First-principles data

With HSE06, we obtain for Cu on Hf's site in HfSiO4 (I41/amd) (charge +1, spin 2, about C1 symmetry, nucleus: Cu with 5 O at 1.93 to 2.06 Å, part of the defect and with the most spin) (remark: transition-metal guests' couplings missed their lab check; a lower, rearranged state exists; much of the isotropic part may be the PAW potential's error; the orbital term is left out, and may be large) a smallest-magnitude principal value of the ⁶³Cu hyperfine tensor of -117 MHz, a ⁶³Cu hyperfine A-tensor eigenvalue with the second-largest absolute value of -141 MHz, a ⁶³Cu hyperfine A-tensor eigenvalue with the largest absolute value of -159 MHz and a core-electron part A1c of the ⁶³Cu contact hyperfine coupling of -81.9 MHz.
Calculations on a substitutional magnesium impurity at the silicon site neighboring a copper interstitial in α-quartz silica (charge +2, spin 3/2, about C1 symmetry, nucleus: Cu with 3 O at 1.85 to 1.94 Å, part of the defect, 3.95 Å from the atom with the most spin) with HSE06 (remark: transition-metal guests' couplings missed their lab check; much of the isotropic part may be the PAW potential's error; the orbital term is left out, and may be large) yield a smallest-magnitude principal value of the ⁶³Cu hyperfine tensor of -6.51 MHz, a ⁶³Cu hyperfine A-tensor eigenvalue with the second-largest absolute value of 84.0 MHz, a ⁶³Cu hyperfine A-tensor eigenvalue with the largest absolute value of -241 MHz and a core-electron part A1c of the ⁶³Cu contact hyperfine coupling of -76.7 MHz.